First-principles data

[r2SCAN shifted to the HSE06 gap] FeN (F-43m): direct absorption coefficient at 589 nm = 0.00 per μm, limiting efficiency of a 0.5-micrometre-thick solar cell based on the direct absorption spectrum = 7.3 %